DFT results

[PBEsol] NbW (space group Pm-3m, no. 221): density of states within about 0.2 eV of the Fermi level = 0.567 states/eV per atom, mean Fermi velocity = 8.415 10⁵ m/s
[LDA] Cu2Co5Ni (space group P4/mmm): density of states within about 0.2 eV of the Fermi level = 1.198 states/eV per atom, spin polarisation near the Fermi level = -66.52 %, largest spin moment on one atom = 1.567 μB